DFT results

According to SevenNet-0 (machine-learned potential), MnFeCo3Ni3 (P-4m2) (+2% biaxial strain in the (001) plane, other dimensions held) has a strain-induced change in total energy of 8.027 meV atom⁻¹ and a direction-averaged in-plane stress σ$_{ip}$ (positive for tension) of 5.689 GPa. At the GFN1-xTB (tight binding) level, InGaN$_2$ (Cm) (-1.5% uniaxial strain along [100]) shows a strain-induced change in total energy of 1.152 meV atom⁻¹ and a uniaxial stress (tension positive) of -1.522 GPa.